{"formula": "tetragonal Cu5Zn2Si", "sg": "No. 139", "xc": "r2SCAN meta-GGA", "L* value": 84, "colour parameter a*": -4, "CIE 1976 b* coordinate": 9, "CIELAB chroma C*": 9}
{"formula": "orthorhombic Eu2InSbO7", "sg": "No. 74", "case": "europium-151 Mössbauer spectra", "xc": "r2SCAN meta-GGA", "⟨δ⟩ relative to EuF3 [mm/s]": 0.5}
{"formula": "Mg2Sn2As3P", "sg": "C2", "xc": "GW (G0W0 from r2SCAN)", "calculated electronic band gap [eV]": 1.7}
{"formula": "monoclinic Rb2U2O7", "sg": "No. 14", "xc": "r2SCAN meta-GGA", "modulus of elasticity in shear [GPa]": 34.6, "Young's modulus of elasticity [GPa]": 88.1, "negative ratio of transverse to axial strain": 0.27, "crystallographic density D_x [g/cm3]": 6.41, "K [GPa]": 58.8, "universal anisotropy factor A_U": 1.0}
{"formula": "hexagonal Na3HoSi2O7", "sg": "No. 176", "xc": "r2SCAN meta-GGA", "remark": "4f levels left out", "energy above the convex hull [meV per atom]": 11, "crystallographic density D_x [g/cm3]": 3.83}
{"formula": "cubic MnIrZnGa", "sg": "No. 216", "xc": "r2SCAN meta-GGA", "d ln M/d ln V": 0.52, "K [GPa]": 166}
{"formula": "hexagonal Sc3AgAl3Ge2", "sg": "No. 189", "xc": "r2SCAN meta-GGA", "cell volume per atom [Å^3/atom]": 18}
{"formula": "cubic Fr2YAgF6", "sg": "No. 225", "xc": "r2SCAN meta-GGA", "effective mass of electrons [m0]": 0.48}